compound  space group  theory  result
ZrScSi  P4/nmm  DFT (r2SCAN)  formation energy from the elements -0.66 eV atom⁻¹
RuCaSb  P4/nmm  DFT (r2SCAN)  magnitude of C_Q(Ru) 8.35 MHz; max. NQR freq. (Ru) 2.51 MHz; principal component of the electric field gradient at the antimony site -4.66 ×10²¹ V/m²; EFG asymmetry parameter η at the Sb site 0.00; magnitude of C_Q(Sb) 61.2 MHz; max. NQR freq. (Sb) 18.4 MHz
Ga11Y3  Immm  DFT (r2SCAN)  stiffness coefficient c44 41.7 GPa; stiffness coefficient c55 42.7 GPa; stiffness coefficient c66 43.1 GPa
Ba3Na3AsP2  P-62m  r2SCAN+rVV10  formation energy from the elements -1.02 eV atom⁻¹